First-principles data

Task: estimate the one-shot HSE06 on r²SCAN+rVV10 orbitals and geometries result for an unsupported 6-cation-layer HfO2 (001) slab cleaved from the monoclinic P21/c phase (2×1 cell, bare, Nb–N codoped (1 Nb for Hf, 1 N for O) per 53 Å² cell, dopants in the second cation layer) (remark: the same calculation in r2SCAN+rVV10 missed its lab check).
Answer: segregation energy from the film center, negative if favorable -0.113 eV per Nb

Task: estimate the r²SCAN-D4/SMD//B3LYP-D4 result for the reaction of HCl with the aluminum silicate model compound Al(OH)2(H2O)-OSi(OH)3 to break the Al–O bond under aqueous conditions (3 extra explicit H2O, [preassociated etchant] = 1 M, via initial coordination of the entering group to the metal) (remark: this method missed its lab check; the metal has fewer neighbors than in many solids, so may react far more easily than its film; the metal may hold too few waters; ωB97M-V's barriers on metals are below measured ones; forms with a further bridge, which can be much lower, were left out).
Answer: Gibbs free energy barrier at 25 °C (largest rise from the reactants or any preceding minimum) 56.4 kJ/mol and common logarithm of the transition-state theory (TST) rate per bond per second with 1 molar pre-associated etchant at 25 °C 2.9

Q: What does r²SCAN on r²SCAN+rVV10 geometries give for hexagonal 2H-MoS2 (P63/mmc) with Mo sites 2% occupied by Ti (3.7×10²⁰ dopants/cm³) (neutral dopants periodically arranged in the layered bulk, cell fixed to the undoped r2SCAN+rVV10 one, spin-orbit interaction omitted) (remark: not checked against measurements; its carriers just fill a band of the ordered array, and might be free in a random alloy)?
A: The rms hole–impurity matrix element times supercell volume at momentum transfer 0.46 Å⁻¹, 0.31 eV from the band edge is 270 eV Å³.

Q: What does r²SCAN+rVV10 give for the reaction SiH2Cl2(g) → SiH2Cl* + Cl* (dissociative adsorption; SiH2Cl goes to the N rest atom and Cl to the Ga adatom) at an adatom and the nearest rest atom (bare Ga and bare N) on GaN (000-1) surface, 2×2, Ga adatoms, otherwise adsorbate-free (1.05 nm² simulation cell) (remark: this method missed its lab check on barriers; no saddle was found; the barrier from the intact adsorbed state is unknown)?
A: The activation energy relative to the initial point of the path is 0.00 eV.